DFT results

C5H2Cl3N (P21/c) by r2SCAN+rVV10 -> average electron effective mass 3.10 m0